{"formula": "B22P3S4", "sg": "P-3m1", "xc": "DFT-r2SCAN", "calculated E_gap [eV]": 3.1}